First-principles data

Q: What does DFT (r2SCAN) give for AlLuSi in #63?
A: The D_calc is 6.92 g/cm3, the decomposition energy (negative if stable) is -8 meV atom⁻¹, the cohesive energy (E_coh) is 4.81 eV per atom and the density of states at the Fermi energy is 0.26 per eV per atom.

Q: What does r²SCAN, with independent particles give for Ni6MnAs in #123?
A: The extinction coefficient κ of the film at a wavelength of 193 nm is 1.94 and the Re(ñ) of the film at 193 nm is 1.45.

Task: estimate the DFT (r2SCAN) result for Bi2MnSe4 in C2/m.
Answer: elastic shear modulus 12 GPa and tensile modulus 31 GPa

Task: estimate the r²SCAN with independent particles and HSE06's gap result for CaN6 in #70.
Answer: Abbe value 24.1, polarization-dependent absorption edge shift 0.14 eV, high-frequency dielectric constant ε∞ in the independent-particle approximation 3.71, maximum theoretical power conversion efficiency (PCE) of a solar absorber layer 500 nm thick 0.0 % and linear absorption coefficient at a wavelength of 589 nm 0.00 per μm

Task: estimate the hybrid DFT (HSE06) result for Mn7F16 in C2/m (remark: with a line 93% as strong at 394 cm⁻¹).
Answer: frequency ω of the mode with the highest IR intensity at the HSE06 level 558 1/cm

Q: What does isotropic Eliashberg theory in r²SCAN give for TmZrN2 in R-3m?
A: The isotropic Eliashberg Tc (r2SCAN, SOC-corrected where applicable) is 2.5 K.

Task: estimate the DFT (r2SCAN) result for AlZr2Si2 in #71.
Answer: net transport spin polarization along the majority-spin direction 0.00 %, minimum plasma energy ħω_p over all directions 3.56 eV, maximum directional plasma frequency ωp,max 4.68 eV, electron mean free path–resistivity product λρ_0 15.9 10⁻¹⁶ Ω m², ρ × λ (best axis) 14.1 10⁻¹⁶ Ω m² and ρλ along the worst axis 20.1 10⁻¹⁶ Ω m²

Task: estimate the r²SCAN+DMFT at 600 K with a fixed double counting result for GaFeMn in #62.
Answer: relative change in ρ at one-tenth of the assumed scattering rate 1 %, DMFT power factor in the paramagnetic state at 600 K 0.0 μW/(cm K²) and κel (DMFT, PM phase, T = 600 K) 8.2 W/m-K